Compound, Symmetry, Case, Method, Remark, Result
the reaction Ta(NH3)Cp(CO)2* → Ta(NH3)Cp(CO)* + CO* on N-terminated ε-TaN(10-11), -, -, RPBE//rev-vdW-DF2, "a bond is so stretched that an adsorbate may be little more than its pieces; a pose with a barely broken bond is lower; the barrier may be far too high, as the path may not begin at the reactant's lowest pose; an earlier saddle may be higher", "E_TS − E_IS, with the adsorbed reactant as initial state 0.38 eV"
non-crystalline Si4O5N2, -, "reaction Si-N + HF → Si-F + H-N of one molecule with one Si-N bond, at one 1.73 Å bond picked as typical, with the attacked Si bonded to 2 O and 2 N, and the leaving N to 3 Si at angles of 107° and 129° to the bond", rev-vdW-DF2 on r²SCAN+rVV10 geometries, not checked against measurements; a learned potential made the glass, pre-reactive complex energy relative to the separated reactants (free molecule and empty glass) -0.35 eV
a-Ta2O5 slab with 4.7 surface OH per nm², -, "tetrakis(dimethylamido)hafnium adsorbed on a full inhibitor layer of ethanol (bound by EtOH + OH* → C2H5O* + H2O; 4.7 per nm²), 1.27 nm² cell", r²SCAN+rVV10, one patch of a glass that a learned potential made; the slab has a lower form, shortest distance from the molecule's Hf to an inhibitor's O 2.24 Å; closest approach of the molecule's N to any surface Ta atom 2.25 Å; height of the precursor's Hf relative to the undisturbed layer's topmost non-H atom 0.3 Å; net QTAIM (Bader) charge of the adsorbed species 0.12 e
β-gallium sesquioxide, -, "substitutional Te on the O site (Te_O), on the O site with 4 Ga neighbours at a mean 2.01 Å, net spin 0 μB at charge +6 and 1 μB at charge +5, in a metastable form at charge +5", r²SCAN, "it has rearranged away from the named sites; the same atoms are lower as another defect; one charge is never the lowest (negative U); an unsure charge correction; from an extrapolated curve; such barriers missed their lab check, and real ones can be far lower", "classical barrier to electron trapping by the defect in charge state +6, from configuration-coordinate curves 0.06 eV; Marcus activation energy for electron capture by the defect in charge state +6 0.03 eV"
gas-phase reaction Ta(CH2SiMe3)Cl4 → TaCl4 + CH2SiMe3, -, -, a collision-limit estimate on r²SCAN-D4//PBE0-D3(BJ), not checked against measurements, log10 of an upper bound on the high-pressure rate constant in s⁻¹ at 200 °C -5.0; log10 of an upper bound on the high-pressure rate constant in s⁻¹ at 300 °C -0.5; log10 of an upper bound on the high-pressure rate constant in s⁻¹ at 400 °C 2.7
gaseous PEt2, -, name: diethylphosphorus, PBE0-D3(BJ)//ωB97X-D3(BJ), not checked against measurements, VIE 7.98 eV; adiabatic IP 7.38 eV; EA_vert 0.49 eV; adiabatic electron affinity EA_ad 0.65 eV; anion VDE 0.71 eV
"F-substituted InGaZnO4 (R3m, 6.25% of the O sublattice, 3.1×10²¹ cm⁻³)", -, "crystal with Ga and Zn in separate layers, periodic array of neutral dopants, site beside 1 Ga and 3 Zn, at the undoped r2SCAN lattice, site symmetry 3m, no spin-orbit coupling", HSE06 on r²SCAN geometries, "not checked against measurements; another form is close in energy, and other methods may prefer it", "E_F − E_C (rigid-band approximation, undoped host at the same electron concentration) 2.006 eV; rigid-band density of states at the Fermi level of the undoped host at the same electron concentration 3.2e+21 per eV per cm³"
"amorphous multicomponent oxide with In, Ga and Zn cations in a mole ratio of 1:2:1", -, "In atom (with a share of the trapped electrons; neighbours O at 2.14, 2.15, 2.21 and 2.41 Å; nearest metal Ga at 2.67 Å; 1.85 Å from the defect) at an O vacancy holding one H (charge -1; as H on metal; the missing O was bonded to 2 In and 1 Ga; nearest metals Ga at 1.6 Å, In at 1.9 Å, In at 2.3 Å, In at 3.2 Å and Zn at 3.3 Å)", r²SCAN, "such values missed their lab check, which had only other elements; a learned potential made the glass; metals trap two of the electrons, and in HSE06 such forms are almost never as stable as charge +1", indium-115 quadrupolar coupling C_Q -290 MHz; asymmetry parameter η of the electric field gradient tensor 0.25
NiAl, Pm-3m, "randomly placed Ni vacancies, 6.1 per 100 lattice sites, or 12% of the Ni sites", r²SCAN on PBEsol geometries, -, Fermi-level DOS per atom 0.38 states/(eV atom)
clean Si-Co-Si trilayer-terminated CoSi2(111), -, "N atom (bonded to 2 C and Ta; N-C 1.45 to 1.46 Å, N-Ta 1.98 Å) of intact adsorbed Ta(NMe2)5, coverage 0.91 per nm²", RPBE ΔSCF on r²SCAN+rVV10 geometries, "not checked against measurements; at best metastable, as a reacted form is lower; the hole is probably overscreened in this small cell; a charge-transfer final state, so the main line may lie higher", "core-level N 1s binding-energy shift (relative to N bonded to 2 C and Ta in gaseous Ta(NMe2)5, 1.45, 1.45 and 1.98 Å from its heavy neighbours, after adding the adsorbate-free surface's work function) 1.04 eV"
unsupported (210) nanosheet of 19 cation layers taken from cubic rock-salt MgO (Fm-3m), -, bare, r²SCAN+rVV10, the same calculation in HSE06 missed its lab check; the k-mesh can miss a band edge, ionization energy from the bulk VBM averaged over both surfaces 5.64 eV
clean TiN(100) surface, -, "F atom (in F2S, which has no bond to the surface; bonded to S; one of 2 alike) of reacted SF6 (split into F2S (with no bond to the surface) and 4 × F (on Ti)), coverage 0.86 per nm²", RPBE ΔSCF on r²SCAN+rVV10 geometries, "its lab check passed, but had no case like this; other products may be lower; a charge-transfer final state, so the main line may lie higher", Fermi-referenced F 1s XPS binding energy calibrated to a single measured peak 686.00 eV
"PCl3-adsorbed hydroxylated α-Al2O3 (0001) surface, 15.3 bridging OH groups/nm²", -, "coverage 0.73 per nm², intact", ωB97M-V//r²SCAN+rVV10, "not checked against measurements; at best metastable, as a reacted form is lower in r2SCAN+rVV10", adsorption energy (negative if bound) -0.59 eV
a-InGaZnO4 at a low density of 5.53 g/cm³, -, "Ga atom (bonded to 4 O; 3.87 Å from the defect) at an O vacancy (charge +2; the missing O was bonded to 3 Ga and 1 Zn; nearest metals Ga at 2.1 Å, Zn at 2.3 Å, Ga at 2.4 Å, Ga at 2.4 Å and Ga at 3.1 Å)", LAK on r²SCAN geometries, such values missed their lab check; a learned potential made the glass, ⁷¹Ga quadrupolar coupling constant C_Q 21.4 MHz
NH on the bare molybdenum (110) surface, -, "coverage 0.89 per nm², intact", rev-vdW-DF2, the same calculation in r2SCAN+rVV10 missed its lab check, adsorption energy (negative if bound) -6.04 eV
"model native oxide of Mo: a-MoO3, 4.1 OH nm⁻²", -, "reaction O-H* + Ru(EtCp)2 → O-Ru(EtCp)* + EtCpH (Ru(EtCp)2 = bis(ethylcyclopentadienyl)ruthenium), 1.46 nm² cell", r²SCAN+rVV10, not checked against measurements; one patch of a glass that a learned potential made, "reaction energy to the adsorbed products, relative to the separated reactants -0.69 eV; reaction energy including product desorption, relative to the separated reactants 0.47 eV; E(separated products) − E(separated reactants), with the surface annealed 0.37 eV; byproduct desorption energy, E_des 1.16 eV"
V_OH defect (one H inside an O vacancy) in a-In-Ga-Zn-O with In:Ga:Zn = 3:1:1, -, mean over 4 sites with 2 In + 2 Zn around the site, HSE06, a learned potential made the glass; not checked against measurements; in r2SCAN it would probably ionise first at some sites, "easiest single-hop barrier for conversion of metal-bound hydrogen to hydroxyl, charge state +1 1.23 eV; lowest saddle-point energy relative to the initial site for one H hop between metals, q = +1 1.69 eV"
silicon vacancy on the silicon-terminated (011) face of RhSi in the MnP structure, -, "ideal cut, lowest-energy termination", PBEsol, the same calculation in r2SCAN missed its lab check on pure metals' adatoms, "barrier height for migration along the [100] direction 2.56 eV; E_a of diffusion ∥ [100], formation energy included, stoichiometric crystal at 300 °C 3.87 eV; migration energy perpendicular to [100] 1.73 eV; diffusion activation energy Q = E_f + E_m across [100], stoichiometric crystal at 300 °C 3.04 eV"
the reaction Al(CH3)2Cl2* + Ti(CH3)Cl2* → Ti(CH3)2Cl2* + Al(CH3)Cl2* on Al-terminated Al3Ti(110), -, -, harmonic transition-state theory on r²SCAN+rVV10//rev-vdW-DF2, "the same calculation in rev-vdW-DF2 missed its lab check on barriers; close to its periodic image, so may depend on the cell's size; only an estimate, as no saddle converged", log10 of the backward rate constant in site⁻¹ s⁻¹ at 300 °C and unit coverages -0.4
pristine (010) facet of Pnma NiSi (smallest lattice constant b), -, "surface Si atom (bonded to 4 Ni and Si, and to C of the adsorbate; 0.2 Å above the adsorbate-free surface's top heavy atom; one of 2 alike) beside intact adsorbed NiCp2, coverage 0.89 per nm²", r²SCAN+rVV10, "the thin slab distorts; the surface is metastable, as it has a lower form; partly dissociated, with a bond stretched by over 18%", smallest bonded Si–Ni distance 2.31 Å; maximum bond distance r_max(Si–Ni) 2.46 Å; Si–Si bond length 2.47 Å; d(Si–C_ads) 1.96 Å
pseudomorphic Fe on Co(0001), -, 1 monolayer, r²SCAN+rVV10, -, work function 5.13 eV; nearest-neighbor distance from the first layer to substrate Co 2.42 Å; net Bader charge per atom of the first layer 0.05 e; unsigned Hirshfeld spin moment per atom in the outermost layer 2.80 μB; d-band center of the topmost atomic layer (E_F = 0) -1.19 eV
O vacancy decorated with 2 H atoms near the amorphous Al2O3/amorphous InGa3Zn2O8 interface, -, 5.2 Å into the amorphous Al2O3 from interface 1, r²SCAN, one site in one model; a lower structure may be missing; the passivant doesn't stay bonded at the defect; not checked against measurements, "energy released on binding 2 free H atoms, for E_F = E_VBM of amorphous InGa3Zn2O8 8.81 eV; E_bind(2 H) referenced to free atoms, positive for binding, at E_F = midgap of a-InGa3Zn2O8 7.10 eV"
a-GaZnO (Ga:Zn = 5:1), -, "Ga atom (neighbours O at 1.80, 1.84, 1.89 and 1.91 Å; nearest metal Ga at 2.88 Å; 3.98 Å from the defect) at interstitial H (charge 0; as H on metal; nearest metals Zn at 1.9 Å, Ga at 1.9 Å, Ga at 2.2 Å, Ga at 2.9 Å and Zn at 2.9 Å)", r²SCAN, a learned potential made the glass; this form is never the stable one in HSE06, s-orbital spin population in the atom's PAW sphere 0.002 electrons; p-projected spin density integrated over the atomic PAW sphere 0.005 electrons; d-projected spin population within the atomic PAW sphere 0.003 electrons
Ir(111) surface with a 1/4 ML (2×2) oxygen overlayer in fcc hollow sites, -, "O atom (bonded to C) of intact adsorbed COS, coverage 0.98 per nm²", r²SCAN on r²SCAN+rVV10 geometries, "at best metastable, as a reacted form is lower", "Bader charge on O in the ground state -1.10 e; Bader charge on O in the core-hole state, including the charge of the hole -0.72 e; number of electrons gained by the adsorbate on core-hole formation from Bader analysis, which overestimates the charge transfer 0.79"
a single Mo adatom on Rh(111) with a quarter monolayer of Cl, -, -, PBEsol, "the same calculation in r2SCAN+rVV10 missed its lab check on metal adatoms; the adatom is metastable, as it's lower once it enters or rearranges the surface; the added element's arrangement is assumed", "adatom adsorption energy E_ads (gas-phase atom as zero, negative if bound) -6.360 eV"
OH-terminated α-cristobalite SiO2(101) with 4.9 single Si-OH groups per nm², -, "band of the umbrella of CH3 bonded to Ga (2 modes per cell) at the reacting site after the step O-H* + GaMe3 → O-GaMe2* + CH4, 1.6 nm² cell", r²SCAN+rVV10, not checked against measurements; the product may have lower forms, IR intensity per cell with the field normal to the surface 4.8 km/mol
4H-SiC, P63mc, "Al on Si's site next to a vacancy of C, 4H polytype, charge -2, spin 1/2, on the hexagonal site of Si and the quasi-cubic site of C, about Cs symmetry, nucleus: C with 4 Si at 1.85 to 1.90 Å, 1.9 Å from the atom with the most spin, mean of 2 alike", DD-PBE0 on HSE06 geometries, -, isotropic HFCC for ¹³C 5.73 MHz; anisotropic ¹³C HFC A_aniso (A∥ = A_iso + 2A_aniso) 1.66 MHz; ∫(ρ↑ − ρ↓) dV over the atom's Voronoi cell 0.016 electrons
"Si0.5Ge0.5(100)-(2×1) surface, each dimer atom capped by one H", -, "etch step H(g) → H (on the site's own Si), with the surface's Ge-Si parted (the first reaction of H• near the Si-Ge dimer bond of (*Ge)(*GeH)(*Si)SiH), at a site where one Si atom starts bonded to H at 1.49, Si at 2.36, Ge at 2.40, Ge at 2.45 Å, 1.22 nm² cell", r²SCAN+rVV10, one random arrangement of the alloy, "r(Si–H) for the newly formed bond, product 1.50 Å"
Ruddlesden-Popper phase Sr3Ti2O7, -, "(001) film at -1% biaxial strain, space group I4/mmm, the ideal Ruddlesden-Popper cell's axes a ≤ b", PBEsol, not checked against measurements, cell length a 3.847 Å; lattice parameter b 3.847 Å; lattice parameter c 20.359 Å; V_f.u. 150.69 Å3; mean angle subtended at a shared anion by adjacent octahedral cations 178.6 degrees
"GaN(0001), with OH on three in four of the top Ga atoms and H2O on the rest", -, "reaction O-H* + Hf(NMe2)4 → O-Hf(NMe2)3* + HNMe2 (first ligand exchange), 1.05 nm² cell", r²SCAN+rVV10, the polar slab has an unscreened field, Bader charge of reacting O (TS) -1.33 e; Bader charge of reacting H (TS) 0.57 e; Bader charge of reacting Hf (TS) 2.48 e; Bader charge of reacting N (TS) -1.22 e
an isolated pair of neutral Nb and Rh atoms, -, "lowest electronic state found, spin-unrestricted", scalar-relativistic r²SCAN, -, expectation value of S² at a separation of 0.3 Å 2.01; expectation value of S² at a separation of 0.35 Å 2.01; expectation value of S² at a separation of 0.4 Å 2.18; expectation value of S² at a separation of 0.45 Å 1.00; expectation value of S² at a separation of 0.5 Å 6.01; expectation value of S² at a separation of 0.6 Å 6.01
(10-10)-oriented beta-Si3N4 with 4.5 NH2 plus 4.5 NH per nm² of surface, -, "recoil ejection of NH2 from the surface, kick along the outward normal to the group NH2 as a whole, which has 1 N-Si bond to the surface and whose N lies 0.52 Å below the highest atom, 1.32 nm² cell at 0 K, one trajectory after a recoil of 5.418 eV", r²SCAN molecular dynamics, -, surface-normal KE of NH2 at 7.01 fs 3.86 eV; surface-normal KE of NH2 at 15.56 fs 2.15 eV; surface-normal KE of NH2 at 27.56 fs 1.10 eV; surface-normal KE of NH2 at 42.56 fs 0.73 eV; surface-normal KE of NH2 at 60.56 fs 0.54 eV